Task: estimate the PET-OMat-S (machine-learned potential) result for a neutral Al vacancy defect (next to 9 Al and 2 Mn) in Al12 Fe1 Mn1 (Amm2, orthorhombic) (28-atom supercell, referenced to the pure elements).
Answer: defect formation energy 1.6 eV